First-principles data

| Formula | Symmetry | Case | Method | Variation of reflectance R with polarisation at 1550 nm [points] |
|---|---|---|---|---|
| Ba₄SI₃ | P2/c, monoclinic | - | r²SCAN+rVV10 | 12 |
| CaY₂O₂ (calcium yttrium oxide) | I4/mmm, tetragonal | wavelength: 1550, thickness: 10 | PBEsol | 41 |
| SrY2O2 | I4/mmm | wavelength: 1550, thickness: 10 | PBEsol | 64 |